DFT results

With DFT-r2SCAN, we obtain for Si-doped wurtzite Al0.67Sc0.33N with Si on 12.5% of cation sites and charge-compensating vacancies on 4.17% of cation sites (fully relaxed, single Al24Sc16Si6N48 SQS, single domain) (remark: not checked against measurements) an elastic stiffness coefficient c11 (Voigt notation) of 286 GPa, an elastic stiffness coefficient c12 (Voigt notation) of 134 GPa, an elastic stiffness coefficient c13 (Voigt notation) of 114 GPa, an elastic stiffness coefficient c33 (Voigt notation) of 225 GPa and an elastic stiffness coefficient c44 (Voigt notation) of 93 GPa. Calculations on F-43m SiGe containing 8.7×10²⁰ cm⁻³ of B_Si defects (3.7% of Si sites) (periodically doped ordered alloy, neutral impurities, r2SCAN cell parameters from before doping, excluding SOC) with HSE06 on r2SCAN geometries (remark: not checked against measurements) yield a carrier group velocity at the Fermi surface divided by that of the pristine host band, corrected for the array's zone folding of 1.01, an unfolded-band spectral weight at k_F of 99 %, a contribution of boron orbitals to the band on the Fermi surface (FS) of 2.0 % and a Fermi-surface band character from the original atom on the dopant site, before substitution of 1.5 %. Calculations on gaseous SiH3(nPr) (name: propylsilane) with binary-encounter-Bethe (BEB) theory on Hartree-Fock orbitals with an ωB97M-V threshold (remark: not checked against measurements) yield an electron-impact ionization rate constant (Maxwellian EEDF, T_e = 2 eV) of 1.8e-16 m³/s, an electron-impact ionization rate constant (Maxwellian EEDF, T_e = 3 eV) of 1.9e-15 m³/s, an electron-impact ionization rate constant (Maxwellian EEDF, T_e = 5 eV) of 1.4e-14 m³/s and an electron-impact ionization rate constant (Maxwellian EEDF, T_e = 10 eV) of 8.2e-14 m³/s. Calculations on Al at the Σ13 (320)[001] symmetric tilt grain boundary in fcc Cu (0.69 nm² per solute atom) with RPBE (remark: only its sign in r2SCAN was checked against measurements) yield a Rice-Wang strengthening energy per solute atom (positive = strengthening, negative = embrittling), solute in its most stable site on either fracture surface of 0.16 eV. With RPBE on r2SCAN geometries, we obtain for Co diffusion via vacancies in TiC in Fm-3m, #225 (replacing carbon, with a carbon-site vacancy as its partner) (remark: the same calculation in r2SCAN missed its lab check; a lower path may be missing) a diffusion activation energy at constant vacancy concentration of 1.89 eV. With RPBE + dilute-defect thermodynamics, we obtain for HfSi2 in Cmcm, #63 (Si excess of 0.2 at.%) (remark: the same calculation in r2SCAN missed its lab check on diffusion in compounds) an E_a^eff (V_Si, a axis, 300 °C), formation + migration of 2.21 eV, an Arrhenius activation energy of D_a for the Hf antisite-vacancy pair at 300 °C, including defect formation and migration of 6.02 eV and an effective diffusion activation energy E_a at 300 °C, Si self-interstitial mechanism, a direction, sum of formation and migration energies of 3.72 eV. With rev-vdW-DF2, we obtain for the reaction CH3NH2* → CH3NH* + H* on Co(0001) (remark: not checked against measurements) a reaction energy at infinite separation of the adsorbed species of -0.05 eV. With rev-vdW-DF2, we obtain for substitutional vanadium at the W site with an adjacent H adatom in free-standing monolayer 2H-WSe2 (remark: the same atoms are lower as another defect; such values missed their lab check) a trap level E_t − E_v (0/−1) of 1.50 eV, a trap depth E_c − E_t (0/−1) of 0.10 eV and a (0/-1) transition level referenced to vacuum of -3.81 eV. With DFT-r2SCAN, we obtain for an O atom (bonded to 4 Zn; 3.07 Å from the defect) at interstitial H (charge +1; as a hydroxyl; nearest metals Zn at 2.4 Å, Zn at 2.4 Å, In at 2.6 Å, Zn at 2.8 Å and Zn at 2.9 Å) in amorphous In-Ga-Zn oxide (In:Ga:Zn = 3:1:1) (remark: not checked against measurements; a learned potential made the glass; without the cell's charged background, about 0.2 eV higher per unit of positive charge; with the core hole its sign may differ) an initial-state ΔBE(O 1s) vs. the O mean in the defect-free film of 0.66 eV and an O 1s binding energy shift without final-state effects, relative to the same atom in the absence of the defect of 0.28 eV. With r2SCAN + SOC, we obtain for YPt2In in P6_3/mmc, #194 (r²SCAN geometry) a ballistic-limit conductance per cross-sectional area, current crossing the (0001) plane of 0.393 ×10¹⁵ S/m², a ballistic-limit conductance per cross-sectional area, current crossing the (10-10) plane of 0.548 ×10¹⁵ S/m², a ballistic-limit conductance per cross-sectional area, current crossing the (11-20) plane of 0.546 ×10¹⁵ S/m² and a ballistic-limit conductance per cross-sectional area, current crossing the (10-11) plane of 0.537 ×10¹⁵ S/m². With r2SCAN-D4//ωB97X-D3(BJ), we obtain for the TaCl4(AsH3)⁻ + Cl dissociation channel of electron attachment to an isolated TaCl5(AsH3) molecule (remark: not checked against measurements) a reaction threshold energy from thermochemistry at 0 K of 1.95 eV. With DFT-r2SCAN, we obtain for Pd on Sc's site at the superlattice intrinsic stacking fault on (111) in Al3Sc in Pm-3m, #221 (1/3[-1-12] translation across the fault plane) a Q_Bader(Pd), site nearest the fault plane of -2.35 e, a nearest-neighbor distance of Pd on the site nearest the fault plane of 2.455 Å, a palladium Bader net charge away from the fault (bulk-like site) of -2.20 e, a nearest-neighbor distance of Pd far from the fault of 2.509 Å and a ΔV_rel at a site remote from the fault plane of -2.0 Å³. With DFT-r2SCAN, we obtain for an O atom (bonded to 3 In and 1 Zn at 2.08 to 2.22 Å) in amorphous In-Ga-Zn-O (In:Ga:Zn = 4:1:1) (quenched, defect-free, sample ID 3) (remark: such values missed their lab check; a learned potential made the glass) a C_Q(¹⁷O) of -2.66 MHz and a η_Q of 0.26. Calculations on the initial uptake of (cyclopentadienyl)tris(dimethylamido)hafnium with no inhibitor on bare TiN(100) against amorphous SiO2 terminated by 4.1 OH per nm² (partial pressure of the precursor: 10 Pa) with transition-state theory on r2SCAN+rVV10 (no better than guessing on published processes) (remark: this method missed its lab check on sticking probabilities; first steps on ideal surfaces, not a film's selectivity; one patch of a glass that a learned potential made; the limits are for a further step that takes 1 s or no time; the slab has a lower form; this approach missed its lab check on selectivity; uptake on TiN(100) may be too high) yield a lower-bound estimate of the decadic logarithm of the uptake-rate ratio of TiN(100) to SiO2 at 250 °C of -1.7, a lower-bound estimate of the decadic logarithm of the uptake-rate ratio of TiN(100) to SiO2 at 350 °C of -5.2, a log10(r_TiN(100)/r_SiO2) upper bound (250 °C) of 0.0 and a log10(r_TiN(100)/r_SiO2) upper bound (350 °C) of -1.4. With ωB97X-D3(BJ), we obtain for gaseous Mo(PMe3)⁻ (sextet, anion of: (trimethylphosphine)molybdenum) a vibrational zero-point energy of 3.099 eV. Calculations on rutile-type TiO2 with 2 substitutional Sc on the Ti sublattice and 1 vacancy on the O sublattice per 8-formula-unit cell (lowest arrangement found, (110) film clamped to the lattice of RuO2, space group Imm2, the ideal rutile cell's axes a ≤ b, single domain at 0 K and fixed strain) with DFT-PBEsol (remark: the same calculation in r2SCAN+rVV10 missed its lab check; for one orientation of the dopants; r2SCAN+rVV10 missed a lab check of how strain shifts anatase's soft mode; undoped rutile TiO2 comes out much too soft) yield an out-of-plane induced polarization at 1 MV/cm (softer sense) of 1.55 μC/cm2 and a stored energy density U (E = 1 MV/cm, out of plane, softer polarity) of 0.77 J/cm³. Calculations on interstitial Zn in diamond cubic Si in Fd-3m (charge +1, spin 1/2, about Td symmetry) with r2SCAN on HSE06 geometries (remark: probably depends on the cell's size) yield a total net spin on silicon atoms of 0.82 electrons and a total net spin on zinc atoms of 0.18 electrons. With HSE06 + Boltzmann transport with a constant mean free path, we obtain for hexagonal PtPb (r²SCAN geometry) (remark: the same calculation in r2SCAN missed its lab check; the mean Hall coefficient's sign depends on the scattering that is assumed) a low-field Hall coefficient R_0 for H ∥ a at T = 295 K of 0.040 ×10⁻¹⁰ m³/C, an ordinary weak-field Hall coefficient at 295 K with the field along the c axis (negative for electron-like carriers) of -0.659 ×10⁻¹⁰ m³/C and an ordinary ⟨R_H⟩ (295 K, B → 0, orientation average) of -0.193 ×10⁻¹⁰ m³/C. With rev-vdW-DF2, we obtain for Ru(tmm)(CO)2* → Ru(CO)2* + tmm* on the Ru(10-11) surface (tmm: trimethylenemethane) (remark: this method missed its lab check) a forward activation barrier from the adsorbed reactant of 0.77 eV. With PW6B95-D3(BJ)//ωB97X-D3(BJ), we obtain for the HN(CH3)2···Si(OCH3)(OSiH3)3 reactant complex on the gas-phase pathway to Si(OH)(OSiH3)3 + N(CH3)3 (singlet; second reactant: a molecular model of a methoxy group; surface modeled: silica) (remark: not checked against measurements) a 298 K enthalpy referenced to the isolated reactants of -29.1 kJ mol⁻¹. With DD-PBE0 on HSE06 geometries, we obtain for a substitutional Mn impurity at the Ga site in InGaZnO4 in P2/m, #10 (Ga and Zn ordered in rows, charge +1, spin 3/2, about Cs symmetry, nucleus: In with 6 O at 2.15 to 2.33 Å, 3.65 Å from the atom with the most spin) (remark: the isotropic part lacks core polarization) a ¹¹⁵In isotropic hyperfine constant of 7.21 MHz and a b(¹¹⁵In) (A∥ = a + 2b) of 0.97 MHz. With B2GP-PLYP-D3(BJ)//ωB97X-D3(BJ), we obtain for the gas-phase dissociative ionization e⁻ + InCl2(OMe) → InCl(OMe)⁺ + Cl + 2 e⁻ (remark: not checked against measurements) a reaction threshold energy from thermochemistry at 0 K of 11.39 eV. Calculations on C49-TiSi2 (J ∥ [100] on (010), single crystal, Fuchs-Sondheimer-type diffuse surfaces with p = 0) with r2SCAN + a Boltzmann size-effect model (remark: not checked against measurements; its bulk resistivity comes from a calculation that missed its lab check) yield an electrical resistivity as a 5 nm thin film at 295 K of 22.3 μΩ cm, an electrical resistivity as a 10 nm thin film at 295 K of 18.4 μΩ cm and an electrical resistivity as a 20 nm thin film at 295 K of 16.1 μΩ cm. With r2SCAN on r2SCAN+rVV10 geometries, we obtain for a C atom (bonded to 3 H and C; C-C 1.53 Å; the 3rd highest in binding energy of 3 such; one of 2 alike) of gaseous N,N'-di-tert-butylacetamidine (HtBu-amd) (isolated, in vacuum) an atoms-in-molecules (AIM) charge on C in the ground state of 0.00 e and an atoms-in-molecules (AIM) charge on C with the core vacancy present and its charge counted of -1.09 e.